Task: estimate the GFN1-xTB (tight binding) result for ε-Ti2N (-3% uniaxial deformation along [001]).
Answer: strain energy 7.716 meV/atom and uniaxial stress (tension positive) -7.092 GPa

Task: estimate the PET-OMat-S (machine-learned potential) result for Zn2Ni12CuAg (Cmmm) (-2.25% (001) biaxial strain).
Answer: strain energy 10.66 meV/atom and average in-plane stress (σxx + σyy)/2 (tensile > 0) -6.571 GPa

Q: What does PET-OMat-S (machine-learned potential) give for niggliite (PtSn) (+1.5% (11-20) biaxial strain)?
A: The strain energy is 4.644 meV/atom and the average in-plane stress (σxx + σyy)/2 (tensile > 0) is 2.275 GPa.

Q: What does PET-OMat-S (machine-learned potential) give for Pt3Cu4 (R3m) (-1% biaxial strain in the (0001) plane)?
A: The strain energy is 3.004 meV/atom and the average in-plane stress (σxx + σyy)/2 (tensile > 0) is -3.624 GPa.

Q: What does PBEsol give for InGe2Te3 (Immm) (+3% (001) biaxial strain) (remark: doubtful)?
A: The strain energy is 13.45 meV/atom.

Q: What does r²SCAN+D3(BJ) give for 3R-WS2 (+1.5% strain along the [1-100] axis, no transverse cell relaxation)?
A: The strain energy is 3.057 meV/atom and the uniaxial stress (tension positive) is 3.695 GPa.

Q: What does PET-OMAD-S (machine-learned potential) give for Ta5W3 (P4/mmm) (-1.6% uniaxial deformation along [001])?
A: The strain energy is 2.104 meV/atom and the uniaxial stress (tension positive) is -2.482 GPa.

Q: What does vdW-DF2 give for HgPb3Se2Te2 (Cmmm) (+2.4% biaxial strain parallel to (010), zero out-of-plane strain) (remark: doubtful)?
A: The strain energy is 11.03 meV/atom.

Q: What does optB86b-vdW give for Ge2STe (R3m) (+0.75% (0001) biaxial strain)?
A: The strain energy is 0.796 meV/atom and the average in-plane stress (σxx + σyy)/2 (tensile > 0) is 0.723 GPa.

Q: What does SevenNet-l3i5 (machine-learned potential) give for SrCuSe2 (Cmcm) (+2.4% biaxial strain parallel to (001), zero out-of-plane strain)?
A: The strain energy is 7.546 meV/atom and the average in-plane stress (σxx + σyy)/2 (tensile > 0) is 1.760 GPa.

Q: What does PET-OMat-S+D3(BJ) (machine-learned potential) give for CuSiO3 (Pmma) (-0.8% (001) biaxial strain) (remark: not the ground state)?
A: The strain energy is 0.758 meV/atom and the average in-plane stress (σxx + σyy)/2 (tensile > 0) is -1.316 GPa.

Q: What does PBEsol give for orthorhombic perovskite BaTiO3 (sheared by +5.4% between the [001] and [010] axes)?
A: The strain energy is 3.609 meV/atom and the shear stress τ is 2.139 GPa.